Computed values

[HSE06] ZnHgV2O7 (C2), C2 order with 33% unlike pairs: calculated band gap = 3.34 eV